Computed values

formula & space group & functional & result \\
\hline
Y16CrSe15S16 & Cm & r²SCAN & shear modulus 35 GPa; tensile modulus 89 GPa \\
Zr6RhTe2 & P-62m & r²SCAN & ρ 7.69 g/cm^3; energy above the convex hull of competing phases -38 meV atom⁻¹; cohesive energy (E$_{coh}$) 5.64 eV per atom; Fermi-level density of states 0.60 per eV per atom \\
AlGeP & Imm2 & r2SCAN+rVV10 & formation energy from the elements -0.36 eV per atom \\
Pt3Zn2 & P-3m1 & r²SCAN & K$_0$ 178 GPa \\
Hf$_7$Se & Fm$\bar{3}$m & r²SCAN & elongation of the Wulff shape 1; flatness of the equilibrium crystal shape 1; area fraction of the dominant facet family in the Wulff shape 36 %; weighted surface energy of the Wulff shape 1.54 J/m^2; energy of formation of a 5 nm nanocrystal 0.213 eV per atom; ECS sphericity 0.97 \\
TiNb$_2$(001) surface & C2/m & r²SCAN & surface energy γ 2.04 J/m^2 \\
ZrNi$_4$In(210) surface & F$\bar{4}$3m & r²SCAN & surface energy γ 2.05 J/m^2 \\
ordered CdSnAs$_{1.5}$P$_{0.5}$(30$\bar{1}$) surface & C2 & r²SCAN & surface energy γ 0.61 J/m^2 \\
TaGeSi & P3212 & r²SCAN & shear modulus 137 GPa; tensile modulus 327 GPa \\
MgCd$_2$O$_3$ & P$\bar{3}$m1 & HSEsol & atomic volume 11.5 A^3/atom \\
Ti3P-type La$_3$Ge & P4$_2$/n & r²SCAN & atomic volume 32.3 A^3/atom \\
Na$_4$Ge$_2$Se$_5$ & P$\bar{1}$ & HSE & computed band gap 2.71 eV \\